{"compound": "bare a-Al₂O₃ surface", "system": "S atom (in C2H5S; bonded to C, and to Al of the surface) of reacted EtSH (split into C2H5S (on Al) and H (on O)), coverage 0.90 per nm²", "method": "r2SCAN ΔSCF on r2SCAN+rVV10 geometries", "remark": "not checked against measurements; one small patch, and a learned potential made the glass; other products may be lower", "S 2p3/2 binding energy shift vs. S bound to H and C in gaseous EtSH [eV]": -2.19, "initial-state part of the S 2p3/2 shift (relative to S bonded to H and C in gaseous EtSH) [eV]": -0.82, "final-state (screening) part of the S 2p3/2 shift (relative to S bonded to H and C in gaseous EtSH) [eV]": -1.37}
{"compound": "bare monoclinic HfO2(-111)", "system": "S atom (in ClOS; bonded to O and Cl, and to O of the surface) of reacted SOCl2 (split into ClOS (on Hf and O) and Cl (on Hf)), coverage 0.76 per nm²", "method": "PBEsol ΔSCF on r2SCAN+rVV10 geometries", "remark": "not checked against measurements; other products may be lower; less sure, as electrons probably drifted into a level that the hole pulls down", "EB(S 2p3/2) − EB(S 2p3/2 of gaseous SOCl₂, site bonded to O and 2 Cl) [eV]": -1.84}